First-principles data

formula  symmetry  system  method  remark  electron effective mass m* [m₀]
ordered Mg₀.₄Zn₀.₆O  Imm2  biaxially strained by -1.5% in the (001) plane  r²SCAN  -  0.28
B6As5Sb  Cm  -2% biaxial strain in the (001) plane  SCAN+rVV10  -  0.29
ordered Sn₀.₅Ge₀.₅Se  Pm  -0.75% [010] uniaxial strain  rev-vdW-DF2  doubtful  0.25
WSCl4  P-1  -  rev-vdW-DF2  doubtful  3.25
half-Heusler TiPtGe  -  strained +1.2% in shear between [001] and [110]  DFT-LDA  doubtful  0.53
YNiSb  F-43m  -0.8% biaxial strain in the (001) plane  DFT-LDA  doubtful: the gap is so narrow that the bands may be inverted  0.74
CaAu₂GeS₂Se₂  C2  biaxially strained by +1.2% in the (100) plane  rev-vdW-DF2  -  0.33
SnGe3Se3Te  Pm  +1.12% shear strain between [010] and [100]  rev-vdW-DF2  -  0.19